DFT results

Compound	System	Method	Remark	Lower limit of log10 of the uptake rate on oxidised Cu over that on SiO2 (150 °C)	Lower limit of log10 of the uptake rate on oxidised Cu over that on SiO2 (250 °C)	Lower limit of log10 of the uptake rate on oxidised Cu over that on SiO2 (350 °C)	Upper limit of log10 of the uptake rate on oxidised Cu over that on SiO2 (150 °C)	Upper limit of log10 of the uptake rate on oxidised Cu over that on SiO2 (250 °C)	Upper limit of log10 of the uptake rate on oxidised Cu over that on SiO2 (350 °C)
Cu2O(100) (native Cu oxide model, 5.6 bridging OH/nm²) vs. a-SiO2 (4.1 OH/nm²)	initial uptake of tricarbonyl(trimethylenemethane)ruthenium after the inhibitor ethanol (100 Pa; a layer with a one-molecule gap in each cell wherever it stays), precursor at 10 Pa	transition-state theory on optB88-vdW//r2SCAN+rVV10 (no better than guessing on published processes)	r2SCAN+rVV10 missed its lab check on sticking probabilities; first steps on ideal surfaces, not a film's selectivity; one patch of a glass that a learned potential made; the limits are for a further step that takes 1 s or no time; the reference surface relaxed to a lower form; the slab has a lower form; this approach missed its lab check on selectivity; uptake on oxidised Cu may be too low	-22.3	-18.7	-15.6	-16.8	-11.3	-7.3